Calculations on the (100) surface of cadmium(II) selenide (CdSe) (space group #59) (thickness t = 10.8 Å) with HSE yield a surface energy per unit area of 0.28 J/m^2.